{"formula": "Ra3PI2", "sg": "C2/m", "xc": "r2SCAN+rVV10", "free-carrier plasma frequency [eV]": 2.62, "√⟨v_F²⟩ [×10⁵ m/s]": 5.09, "λ × ρ_0 [×10⁻¹⁶ Ω m²]": 37.8, "lowest Drude plasma frequency [eV]": 2.46, "maximum plasma energy ħω_p [eV]": 2.73, "product of bulk resistivity and mean free path (ρ_0λ) along the optimal axis [×10⁻¹⁶ Ω m²]": 35.8}
{"formula": "Y2Ni3PdP4", "sg": "P-4m2", "xc": "HSE06", "calculated bandgap [eV]": 0.0}
{"formula": "Ni2RuS4", "sg": "Imma", "xc": "r²SCAN", "3d orbital population per Ni atom (occupied states)": 8.6, "barycentre of the filled part of the Ni 3d band referenced to the Fermi energy [eV]": -2.45, "4d orbital population per Ru atom (occupied states)": 6.8, "barycentre of the filled part of the Ru 4d band referenced to the Fermi energy [eV]": -2.86, "3p orbital population per S atom (occupied states)": 4.5, "barycentre of the filled part of the S 3p band referenced to the Fermi energy [eV]": -4.47}
{"formula": "K2AuSb", "sg": "Cmcm", "xc": "r2SCAN+rVV10 shifted to the HSE06 gap", "long-wavelength index of refraction": 2.76, "ε_inf": 7.62, "refractive index n (λ = 589 nm)": 3.64, "static electronic birefringence": 0.647, "optical birefringence at 589 nm": 1.539, "direct absorption edge (α = 1 μm⁻¹) [eV]": 1.86}